DFT results

the reaction Rh(hfac)(CO)2* → Rh(CF3C(O)CC(CF3)O)(CO)2* + H* on Rh(211) precovered with 11.2 B per nm², 1.78 nm² cell, hfac: hexafluoroacetylacetonate
functional: optB88-vdW//rev-vdW-DF2
remark: the same calculation in rev-vdW-DF2 missed its lab check on clean surfaces' barriers; the surface itself rearranges
barrier height from the adsorbed reactant to the transition state: 1.16 eV
saddle-point energy with respect to the gaseous reactant: -2.09 eV

the reaction HCOOH* → HCOO* + H* on Mo(110) precovered with 1.7 C6H6 per nm², 1.75 nm² cell
functional: optB88-vdW//rev-vdW-DF2
remark: the same calculation in rev-vdW-DF2 missed its lab check on clean surfaces' barriers
barrier height from the adsorbed reactant to the transition state: 0.59 eV
E_a,rev (from separately adsorbed products): 1.76 eV